Calculated properties

Task: estimate the DFT-r2SCAN result for Au₅Ba (P6/mmm, No. 191).
Answer: calculated density 13.90 g/cm^3, mean NN distance 2.907 Å, unit cell dimension a 5.881 Å, lattice parameter c 4.476 Å and average nearest-neighbor distance around Au (CN = 6) 2.835 Å
In the lab, it shows a = 5.69, c = 4.54 Å (CaZn5 type).

Task: estimate the DFT-r2SCAN result for Sc₂Te (P6₃/mmc, No. 194).
Answer: calculated density 4.563 g/cm^3, mean NN distance 2.922 Å, unit cell dimension a 3.767 Å, lattice parameter c 12.88 Å and ⟨d⟩ from the Te site to its 6 NNs 2.922 Å